TaNbN2 (space group P-6); rev-vdW-DF2; DOS within ~0.4 eV of EF 0.120 states/eV per atom
ThRu2Ge2 (space group I4/mmm); r2SCAN+SOC; DOS within ~0.4 eV of EF 0.440 states/eV per atom
Si2CGe (space group Pmn21); DFT-PBE; lattice parameter along the a axis 3.341 angstrom; unit-cell parameter b 6.399 angstrom; cell parameter along the c axis 5.622 angstrom; ρ 3.890 g/cm^3; mean nearest-neighbor separation 2.038 angstrom; separation of the closest pair of atoms 1.925 angstrom
WSSe (space group P-6m2), neutral Se vacancy (V_Se), relative to the pure elements, supercell of 24 atoms; PET-MAD-S 1.6+D3(BJ) (machine-learned potential); energy of formation 3.17 eV
NaCd2Ga (space group F-43m); DFT-PBE; ρ 5.897 g/cm^3; mean nearest-neighbor separation 3.074 angstrom; lattice parameter along the a axis 7.098 angstrom; mean Cd–neighbor distance (8 nearest neighbors) 3.074 angstrom; mean Ga–neighbor distance (8 nearest neighbors) 3.074 angstrom
In6Al2Sb5As3 (space group C2); DFT-PBE; alloy formation enthalpy from the Pmm2 parent compounds In3AlSb4 and In3AlAs4 13.08 meV/atom
Li2In2TaNb3N8 (space group C222); SevenNet-0 (machine-learned potential); volume 11.0 A^3/atom
(110) RuIr surface (space group P4/mmm), 3.8 Å thick film; DFT-PBE; mean nearest-neighbor separation 2.566 angstrom; distance between the top and bottom atomic planes of the slab 1.709 angstrom; separation of the closest pair of atoms 2.564 angstrom
GeSi3 (space group C2/m), (100) surface, 19.0 Å film, hydrogen-capped; DFT-PBE; computed lowest direct bandgap 0.967 eV
InGaAl2Sb2As2 (space group Pm); DFT-PBEsol; mean Sb–neighbor distance (4 nearest neighbors) 2.667 angstrom; mean As–neighbor distance (4 nearest neighbors) 2.544 angstrom
(010) Bi2Se3 surface (space group Pnma), 6.2 Å thick film; DFT-PBEsol; surface formation energy 0.44 J/m²
TiSSe (space group R3m), sheet, 3 layers; DFT (LDA) (remark: doubtful: the smearing may have much effect on the result); electron affinity (EA) 6.14 eV
2H-WS2, biaxially strained by +2.4% in the (0001) plane; PBE+D3(BJ); lattice parameter along the a axis 3.229 angstrom; cell parameter along the c axis 12.03 angstrom; vs experimental value: unstrained WS2 (P63/mmc): a = 3.158, c = 12.34 Å (single crystal, X-ray diffraction)
NbW3S4Se4 (space group Pm), neutral Se-on-W antisite (Se_W) (next to 2 S and 4 Se), cell size N_atoms = 24; DFT (LDA); DOS within ~0.4 eV of EF 0.399 states/eV per atom
CoCrS2Br2, neutral Br-on-S antisite (Br_S) (site 2 of 2) in a sheet, relative to the pure elements, supercell of 36 atoms; DFT-PBE; energy of formation 0.65 eV
Au3CuSn4 (space group C2/m); PET-OMAD-S (machine-learned potential); volume 21.4 A^3/atom
S (space group C2); vdW-DF-cx (remark: doubtful: it relaxed to a cell whose proportions differ from the given one's by over 8%); bulk elastic modulus 26 GPa; vs experimental value: S (orthorhombic, Fddd): bulk modulus 7.7 GPa
R8 Ge, biaxially strained by +2.4% in the (0001) plane; LAK; DOS within ~0.4 eV of EF 0.083 states/eV per atom
InGaScAlO6 (space group R3); MACE-MPA-0 (machine-learned potential); C44 74.73 GPa; highest Gamma-point phonon wavenumber of the calculated cell 640.2 1/cm; alloy formation enthalpy from the R3 parent compounds InGaAl2O6 and InGaSc2O6 6.044 meV/atom; Poisson's ratio (Hill) 0.290; vL (polycrystal) 7.115 km s⁻¹; speed of sound (shear waves, polycrystal) 3.868 km s⁻¹
(10-10) InAlO3 surface (space group P6_3/mmc), 11.3 Å thick film; PBE0@PBE; IP 7.21 eV
Cu4Mn2SiGeS8 (space group Pm); DFT (LDA); direction-averaged hole mass mh (harmonic mean) 0.511 m_0; maximum site-projected spin moment 4.273 μB
GaS (space group R3m), sheet, 2 layers; PBE+D3(BJ); electron affinity (EA) 3.82 eV
YNbO4 (space group P2/c), neutral H interstitial (H_i), relative to the pure elements, supercell of 24 atoms; r2SCAN+D3(BJ) (remark: doubtful: it includes the strain energy of another functional's geometry); energy of formation 1.82 eV
(11-20) ZrTiN2 surface (space group R-3m), 6.2 Å thick film; DFT-PBEsol; surface formation energy 2.89 J/m²
Ga2AlP2As (space group P3m1); vdW-DF-C09; computed maximum gap around the Fermi energy 1.450 eV; computed HOMO-LUMO energy gap ΔEHL 1.450 eV
(100) rutile GeO2 surface (space group P4_2/mnm), 6.6 Å thick film; HSE06@PBE; electron affinity (EA) 5.65 eV
InAlSb2 (space group P3m1), neutral Al-on-In antisite (Al_In) (site 1 of 3), cell size N_atoms = 36; HSE06@PBE; computed maximum gap around the Fermi energy 1.087 eV; computed HOMO-LUMO energy gap ΔEHL 1.087 eV
HfReSi (space group P-62m); DFT-r2SCAN; DOS within ~0.4 eV of EF 0.263 states/eV per atom
HfTiN (space group Pmn2_1); PET-OMat-S (machine-learned potential); volume 14.0 A^3/atom
In3GaTeSe3 (space group Cm); SevenNet-0+D3(BJ) (machine-learned potential); E_f -0.46 eV/atom
VO2, (100) film, about 11 Å thick; RPBE; DOS within ~0.2 eV of EF 0.425 states/eV per atom; spin polarization around the Fermi energy 98.25 %; maximum site-projected spin moment 1.257 μB
CdMnZnTe3 (space group Imm2), (010) surface, 8.8 Å film; DFT (LDA); electron affinity (EA) 4.58 eV